DFT results

At the r²SCAN level, F7 Rb3 Si1 (#221) shows a formation energy of -3.27 eV atom⁻¹. At the GGA-PBE level, C15 ZrMn2 (Fd-3m) (no spin) shows a density ρ of 7.81 g/cm3, an atomisation energy per atom of 4.82 eV atom⁻¹ and a total density of states (TDOS) at EF of 2.12 per eV per atom.